| formula | space group | theory | remark | atomic orbital magnetic moment (most magnetic element) [μ_B] |
|---|---|---|---|---|
| WFe2Pt | #119 | r2SCAN | doubtful | 0.085 |